DFT results

DD-PBE0 on HSE06 geometries predicts that the Ga–Cl complex (Ga_Al–Cl_O) in α-aluminum(III) oxide (#167) (charge 0, spin 1/2, about C1 symmetry, nucleus: O with 3 Al at 1.81 to 1.90 Å and 1 Ga at 2.03 Å, 2.03 Å from the atom with the most spin) (remark: this charge is never the stable one) has an isotropic ¹⁷O hyperfine coupling a of -156 MHz, an axial ¹⁷O hyperfine coupling b (A∥ = a + 2b) of -18.5 MHz and a net spin on the atom (in its Voronoi cell) of 0.117 electrons.